CuAl2 (space group I4/mcm), Ru-N pair (Ru on Cu's site and interstitial N), θ phase structure, 96-site supercell / PBEsol on rescaled r²SCAN geometries (remark: not checked against measurements; only an order of magnitude, with no vibrational entropy) / base-10 logarithm of the mass-action constant for pair formation at 100 °C (dilute solution, concentrations per host atom): 2.7 / base-10 logarithm of the mass-action constant for pair formation at 400 °C (dilute solution, concentrations per host atom): 2.2